Computed values

Task: estimate the r2SCAN result for Zr₃Pt₂Al (space group Fd3̄m).
Answer: volume 19 Å³/atom